TASK run on Sn3PtS2Se6 [P2/m] finished: electron effective mass = 0.46 mₑ
PBEsol+D3(BJ) run on BaSr3O3 [Imm2] (remark: doubtful) finished: electron effective mass = 0.25 mₑ
TASK run on C8H32N4O16P4 [I-4], at 1 GPa finished: electron effective mass = 1.19 mₑ
DFT (r2SCAN) run on Y2PtZnO6 [R-3] finished: electron effective mass = 1.74 mₑ